Computed values

Co1 Fe2 O4 (No. 227), -2% (001) biaxial strain / DFT-PBE / density of states within about 0.4 eV of the Fermi level 0.755 states/eV per atom / spin polarisation near the Fermi level -94.48 % / largest spin moment on one atom 2.255 μB